DFT results

Formula; Space group; Case; Theory; Remark; Result
AlN; P6₃mc, hexagonal; ordered C-for-Al substitution (1 per 8 Al sites), hexagonal wurtzite, P3m1-symmetric Al₇CN₈ cell with no net charge, shear deformation in the (10-10)[-12-10] system, otherwise stress-free; r²SCAN; run without spin, though a magnetic state lies lower at the highest stress; "length of the most stretched Al–N bond at 0% shear strain 1.991 Å; length of the most stretched Al–N bond at 1.4% shear strain 1.997 Å; length of the most stretched Al–N bond at 3.5% shear strain 2.009 Å; length of the most stretched Al–N bond at 7% shear strain 2.034 Å; length of the most stretched Al–N bond at 10.5% shear strain 2.065 Å; length of the most stretched Al–N bond at 14% shear strain 2.101 Å"
GaN; P6₃mc, hexagonal; ordered Al-for-Ga substitution (1 per 2 Ga sites), WZ, GaAlN₂ cell, P3m1, net charge 0, full Al (0001) planes, pure shear on the (10-10)[-12-10] slip system, other σij relaxed; r²SCAN; -; "length of the most stretched Al–N bond at 17.5% shear strain 1.946 Å; length of the most stretched Al–N bond at 21% shear strain 1.954 Å; length of the most stretched Al–N bond at 24.5% shear strain 1.960 Å; length of the most stretched Al–N bond at 28% shear strain 1.965 Å; length of the most stretched Al–N bond at 31.5% shear strain 1.968 Å"